Simulation summary

We ran RPBE//rev-vdW-DF2 on the decomposition of Al(CH₃)₃* to Al(CH₃)₂* + CH₃* on PF₃-covered Al/Co-terminated CoAl(110) at 3.3 PF₃/nm² (surface cell area 0.91 nm²) (remark: no saddle, as the path falls straight to the products; DFT didn't follow the whole path) and found that its E_max(proposed path) − E(gas-phase reactant) is 0.95 eV.
When the reaction Al(C2H5)2(Cp)* → Al(C2H5)2* + (Cp)* on Al-terminated NiAl(100) is calculated with r2SCAN+rVV10//rev-vdW-DF2 (remark: the same calculation in rev-vdW-DF2 missed its lab check; no saddle was found on the path), the E_max(proposed path) − E(gas-phase reactant) is -2.86 eV.
When the reaction HCl* → Cl* + H* on Si-terminated Mo₃Si(110) precovered with 11.8 N per nm² (surface cell area 1.35 nm²) is calculated with r2SCAN+rVV10//rev-vdW-DF2 (remark: the same calculation in rev-vdW-DF2 missed its lab check on clean surfaces' barriers; the layer has a lower arrangement that the search missed; the surface itself rearranges; counts from the reactant's rearranged layer; the top may be too high, as its layer is in a higher form than the reactant's; may include a further rebuilding of the surface; the barrier may be far too high, as the top wasn't joined to the reactant; any barrier to entering the layer is left out; no saddle, as the path falls straight to the products), the E_max(proposed path) − E(gas-phase reactant) is 0.14 eV.
We ran r2SCAN+rVV10//rev-vdW-DF2 on the reaction Al(C2H5)3* → Al(C2H5)2* + C2H5* on Al-terminated RuAl(100) precovered with 2.5 (EtCp) per nm² (surface cell area 1.61 nm²) (remark: the same calculation in rev-vdW-DF2 missed its lab check on clean surfaces' barriers; the barrier may be far too high, as the path may not begin at the reactant's lowest pose; the layer rearranges into a higher form than its reference, and a lower one may exist; the search may have missed a lower arrangement of the layer; any barrier to entering the layer is left out; no saddle, and the path may rise further) and found that its E_max(proposed path) − E(gas-phase reactant) is 0.46 eV.
When HI* dissociation into H* and I* on CH₂CHCH₂-covered Ir(111) (CH₂CHCH₂ coverage 2.9 nm⁻²) (surface cell area 1.03 nm²) is calculated with rev-vdW-DF2 (remark: this method missed its lab check on clean surfaces' barriers; any barrier to entering the layer is left out; no saddle, as the path falls straight to the products), the E_max(proposed path) − E(gas-phase reactant) is -0.65 eV.
We ran RPBE//rev-vdW-DF2 on Ni(CO)₄* dissociation to Ni(CO)₃* and CO* on the Si-terminated NiSi₂(111) surface at a precoverage of 7.8 Cl nm⁻² (surface cell area 1.15 nm²) (remark: no saddle was found on the path) and found that its E_max(proposed path) − E(gas-phase reactant) is 1.21 eV and its change in energy of the proposed path's highest point on going from the clean to the covered surface, both measured from the gas is 0.03 eV.
When the reaction Al(CH3CH(CH2)CH3)3* → Al(CH3CH(CH2)CH3)2* + CH3CH(CH2)CH3* on Al-terminated θ-CuAl2(001) precovered with 1.1 iPr-amd per nm² (1.83 nm² cell, iPr-amd: N,N'-diisopropylacetamidinate) is calculated with r2SCAN+rVV10//rev-vdW-DF2 (remark: the same calculation in rev-vdW-DF2 missed its lab check on clean surfaces' barriers; the layer rearranges into a higher form than its reference, and a lower one may exist; the barrier may be far too high, as the top wasn't joined to the reactant; any barrier to entering the layer is left out; no saddle, as the path falls straight to the products), the E_max(proposed path) − E(gas-phase reactant) is -0.49 eV.
When the surface step Si₃H₈(ads) → SiH₃SiH₂(ads) + SiH₃(ads) on Co/Si-terminated CoSi(100) with a preadsorbed Cl coverage of 8.5 nm⁻² (surface cell area 1.17 nm²) is calculated with rev-vdW-DF2 (remark: this method missed its lab check on clean surfaces' barriers; the surface itself rearranges; no saddle, and the path may rise further), the E_max(proposed path) − E(gas-phase reactant) is 2.31 eV.
We ran rev-vdW-DF2 on the elementary step Mo(acac)3* → Mo(acac)2* + acac* on Mo(110) with 1.1 acac nm⁻² preadsorbed (1.75 nm² cell, acac: acetylacetonate) (remark: this method missed its lab check on clean surfaces' barriers; the barrier may be far too high, as the path may not begin at the reactant's lowest pose; the layer rearranges into a higher form than its reference, and a lower one may exist; close to its periodic image, so may depend on the cell's size; the search may have missed a lower arrangement of the layer; no saddle, and the path may rise further) and found that its E_max(proposed path) − E(gas-phase reactant) is -5.54 eV.
We ran r2SCAN+rVV10//rev-vdW-DF2 on the reaction I2* → 2 I* on Al-terminated Ni₂Al₃(101̄1) (remark: the same calculation in rev-vdW-DF2 missed its lab check; no saddle, as the path falls straight to the products; a reactant or product has no intact minimum) and found that its E_max(proposed path) − E(gas-phase reactant) is -1.82 eV.
We ran rev-vdW-DF2 on Si₃H₈(ads) → SiH₃SiH₂SiH₂(ads) + H(ads) on NbSi₂(101̄2) (Si termination, Nb precoverage 16.9 nm⁻²) (surface cell area 1.53 nm²) (remark: this method missed its lab check on clean surfaces' barriers; the surface itself rearranges; the layer rearranges into a lower form than its reference; the layer is metastable; no saddle, as the path falls straight to the products; a reactant or product has no intact minimum; further bonds break past the saddle) and found that its E_max(proposed path) − E(gas-phase reactant) is -2.44 eV.
We ran RPBE//rev-vdW-DF2 on I2* → 2 I* on W(110) (remark: no saddle, as the path falls straight to the products; a reactant or product has no intact minimum) and found that its E_max(proposed path) − E(gas-phase reactant) is -1.68 eV.
We ran optB88-vdW//rev-vdW-DF2 on Rh–acac bond scission in Rh(acac)(CO)₂* yielding Rh(CO)₂* + acac* on Rh(211) precovered by 11.2 B per nm² (1.78 nm² cell, acac: acetylacetonate) (remark: the same calculation in rev-vdW-DF2 missed its lab check on clean surfaces' barriers; no saddle, and the path may rise further) and found that its E_max(proposed path) − E(gas-phase reactant) is -2.48 eV.
When the reaction AlH(CH3)2* → AlH(CH3)* + CH3* on Al-terminated γ-TiAl(110) precovered with 7.3 I per nm² (surface cell area 1.37 nm²) is calculated with rev-vdW-DF2 (remark: this method missed its lab check on clean surfaces' barriers; the layer has a lower arrangement that the search missed; the barrier may be too high, as the path starts above the reactants' lowest state; the surface itself rearranges; counts from the reactant's rearranged layer; the top may be too high, as its layer is in a higher form than the reactant's; the search may have missed a lower arrangement of the layer; may include a further rebuilding of the surface; any barrier to entering the layer is left out; no saddle was found on the path), the E_max(proposed path) − E(gas-phase reactant) is 0.19 eV.
When the reaction Sc(MeCp)3* → Sc(MeCp)2* + (MeCp)* on Al/Sc-terminated Al3Sc(111) precovered with 10.3 Sc per nm² (surface cell area 2.03 nm²) is calculated with rev-vdW-DF2 (remark: this method missed its lab check on clean surfaces' barriers; a lower path, on which other bonds change too, may exist; no saddle, as the path falls straight to the products; a reactant or product has no intact minimum), the E_max(proposed path) − E(gas-phase reactant) is -4.12 eV.